Computed values

PBEsol run on amorphous SiO2 slab bearing 4.1 OH per square nanometer of surface, band of the O-H stretch of weakly hydrogen-bonded OH bonded to Si (one mode per cell) at the reacting site after the step O-H* + SiMe3Cl → O-SiMe3* + HCl, 1.5 nm² surface cell (remark: not checked against measurements; one small patch, and a learned potential made the glass; the product may have lower forms) finished: IR intensity per cell with the field normal to the surface = 21 km/mol
PBEsol run on clean Si(001)-(2×1) surface, band of the wag of SiH2 bonded to Si (mixed with the wag of H bonded to two Si; one mode per cell) at the reacting site after the step Si2H6(g) → Si2H5* + H* (at the two atoms of one dimer (bare Si and bare Ge)), 2.4 nm² surface cell (remark: not checked against measurements; the product may have lower forms) finished: IR intensity per cell with the field normal to the surface = 22 km/mol